rutile (titanium dioxide), substitutional Os on the Ti site (Os_Ti), charge +1, spin 3/2, about D2h symmetry, nucleus: Os with 6 O at 1.94 to 1.96 Å, part of the defect and with the most spin by HSE06 hybrid DFT (remark: transition-metal guests' couplings missed their lab check; much of the isotropic part may be the PAW potential's error; the PAW potential made test molecules' isotropic parts too large; the orbital term is left out, and may be large; the isotropic part lacks core polarization; in a test radical the isotropic part was over 25% off the all-electron value) => ¹⁸⁹Os isotropic hyperfine coupling constant -314 MHz